Calculated properties

We ran B3LYP-D4/C-PCM on the intermediate of the Cd(OH)(H₂O)₂-SeH + HBr reaction (CdSe cluster model, Cd–Se cleavage, in water) (3 further explicit waters, etchant at 1 mol/L, its parts already together, a path on which the metal first binds the new group; at this point: with the bond whole and a new group other than water on the metal) and found that its Cd–Se(leaving group) distance is 2.581 Å, its Cd–Br bond distance (new bond) is 2.616 Å and its angle of the new bond relative to the bond to the leaving group is 138 degrees.